First-principles data

compound, symmetry, functional, νH, polycrystalline P-wave velocity [km s⁻¹], vt (polycrystal) [km s⁻¹], θD^el [K], expt.
KTaO3, Pm-3m, PBEsol, 0.239, 7.330, 4.291, 607.6, "Poisson's ratio 0.27, Debye temperature 594 K (cubic perovskite, from elastic constants, low-temperature limit)"